{"compound": "monoclinic HfO2", "space_group": "P21/c, No. 14", "system": "defect pair of magnesium replacing hafnium and titanium replacing hafnium, global-minimum configuration found for each charge state", "method": "HSE", "remark": "the pair may not be bound; the supercell may bias an open shell's anisotropy; not checked against measurements", "change in defect formation energy at -1.5% volumetric strain under hydrostatic deformation, charge state -3, Fermi level at the VBM [meV]": 57, "change in defect formation energy at +1.5% volumetric strain under hydrostatic deformation, charge state -3, Fermi level at the VBM [meV]": -16, "ΔE_form (-2% biaxial strain, (001) plane, q = -3, EF at VBM) [meV]": 184, "ΔE_form (+2% biaxial strain, (001) plane, q = -3, EF at VBM) [meV]": -134, "ΔEf (q = -3, EF = E_VBM) at -1% strain under uniaxial stress along [100] [meV]": 122, "ΔEf (q = -3, EF = E_VBM) at +1% strain under uniaxial stress along [100] [meV]": -120}
{"compound": "cubic Y2O3", "system": "defect pair of calcium replacing yttrium and fluorine replacing oxygen, global-minimum configuration found for each charge state", "method": "HSE", "remark": "not checked against measurements", "change in defect formation energy at -1.5% volumetric strain under hydrostatic deformation, charge state 0 [meV]": 36, "change in defect formation energy at +1.5% volumetric strain under hydrostatic deformation, charge state 0 [meV]": -40, "change in defect formation energy at -2% biaxial strain in the (001) plane, most favorable orientation, charge state 0 [meV]": 19, "change in defect formation energy at +2% biaxial strain in the (001) plane, most favorable orientation, charge state 0 [meV]": -86, "formation enthalpy change of the defect in charge state 0 with uniaxial loading along [110] to -1% strain, preferred orientation [meV]": 2, "formation enthalpy change of the defect in charge state 0 with uniaxial loading along [110] to +1% strain, preferred orientation [meV]": -17}